Calculated properties

DFT-r2SCAN run on HfGe (space group Cmcm) finished: unit-cell parameter a = 3.754 Å, length of lattice vector b = 10.03 Å, lattice parameter c = 3.850 Å, crystal density = 11.51 g/cm^3, average nearest-neighbour interatomic distance = 2.660 Å, min. internuclear distance = 2.634 Å
vdW-DF run on orthorhombic CoFe4Ni2Pt (space group Pmm2), Cu(Fe) (next to 4 Co, 4 Fe, 2 Ni and 2 Pt), 1-in-16 replacement finished: M_tot per cell = 54.63 μ_B, maximum spin magnetic moment on a single atom = 2.823 μ_B
DFT-PBEsol run on UFe5Si3 (space group P4/mmm), In substituting for Si (8-fold site), 1 in 12 (remark: doubtful) finished: substitution energy E_sub = 2.72 eV
DFT-r2SCAN run on Ca3Au2Zn2Sb4 (space group P-3m1), Lu substituting for Ca (12-fold site), 1 in 9 finished: unit-cell parameter a = 4.570 Å, lattice parameter c = 15.40 Å, mean dopant–neighbour distance over the 12 closest atoms = 3.401 Å, volume change per atom = -1.467 %
DFT-r2SCAN run on orthorhombic Mo12PtSi3 (space group Pmmm), V(Mo)⁰ (site 3 of 5), 32 atoms per supercell, pure elements as reference finished: formation energy E_f = 2.79 eV
DFT-PBEsol run on trigonal Hg2SeTe2Zn (space group P3m1), V(Hg)⁰ (next to 1 Se and 3 Te), 24 atoms per supercell, pure elements as reference (remark: doubtful) finished: formation energy E_f = 1.06 eV
DFT-PBEsol run on orthorhombic Ba3Cu2O5 (space group Immm), (010) face, 8.1 Å thick film finished: vacuum work function = 3.29 eV
DFT-r2SCAN run on monoclinic Cd3PbSe4 (space group Cm) finished: Debye temperature derived from elastic moduli = 133.1 K
TASK run on trigonal LiLuSTe (space group P3m1) finished: harmonic average of the effective mass of holes over crystal directions = 0.411 m_0
DFT-r2SCAN run on orthorhombic Hf2MgO5 (space group Cmcm), (001) face, 10.4 Å thick film finished: electron affinity = 1.47 eV
r2SCAN+rVV10 run on tetragonal FeSi2Zr2 (space group P4/mbm), (100) face, 6.1 Å thick film finished: electronic DOS in a window of about ±0.2 eV centered on the Fermi energy = 0.769 states/eV per atom
DFT-HSE06 run on triclinic Ca3O16S2Te3Zr3 (space group P1), small pair separation finished: unit-cell parameter a = 7.044 Å, length of lattice vector b = 7.755 Å, lattice parameter c = 7.905 Å, minimum distance between the two sulfur atoms = 3.052 Å
DFT (LDA) run on tetragonal Cl6IrNaRb2 (space group I4/m), Cl(i)⁰, 30 atoms per supercell, pure elements as reference finished: formation energy E_f = 0.49 eV
DFT-HSE06 run on hexagonal C2Hf4InSb (space group P-6m2), (11-20) face, 8.3 Å thick film (remark: doubtful) finished: electronic DOS in a window of about ±0.2 eV centered on the Fermi energy = 0.389 states/eV per atom
DFT-r2SCAN run on orthorhombic Ag3PSe4 (space group Pmn2_1), Ti(P), 1-in-4 replacement finished: substitution energy E_sub = -2.51 eV
DFT-r2SCAN run on hexagonal RuSiZn2 (space group P6_3/mmc), (10-10) face, 10.3 Å thick film finished: vacuum work function = 4.34 eV